{"compound": "underdense amorphous InGaZnO4 of density 5.53 g/cm³", "system": "O atom (bonded to 2 In and 2 Ga at 1.90 to 2.26 Å), pristine, quenched model 8", "method": "r2SCAN with semicore states", "remark": "such values missed their lab check; a learned potential made the glass", "quadrupole coupling C_Q of ¹⁷O [MHz]": 2.22}